DFT results

1. AlTiN2 (aluminum titanium nitride) (R-3m): DFT (r2SCAN) shear modulus 209 GPa, Young's modulus E 502 GPa [experimental value: Ti0.5Al0.5N (alloy): Young's modulus = 450 GPa (film, sputtered coating, approximate value, residual stress -1.5 GPa)]
2. BaCo2P2 (barium cobalt phosphide) (I4/mmm): r2SCAN+rVV10 shear modulus 56 GPa, Young's modulus E 140 GPa